DFT results

r²SCAN predicts that a tetragonal BiCuOTe(201) slab [P4/nmm] has a work function of 3.55 eV.

r²SCAN predicts that a tetragonal TiCuSiAs(102) slab [P4/nmm] has a work function of 4.40 eV.